Simulation summary

- Al3GaSc2N6 (P-1): PET-OMAD-S (machine-learned potential) bulk modulus 221 GPa
- FeBr2, 2D sheet, in-plane εxx = εyy = +2%: DFT-PBEsol mean distance to the nearest neighbour 2.588 Å, height between the outermost atoms 2.930 Å, shortest distance from Fe to its first shell of neighbours 2.588 Å, longest distance from Fe to its first shell of neighbours 2.588 Å
- CsLaMoO5 (P4/nmm): PET-MAD-S 1.6 (machine-learned potential) volume 18.9 Å³/atom
- AlIn2P2Sb (I-4m2): DFT (LDA) volume 25.9 Å³/atom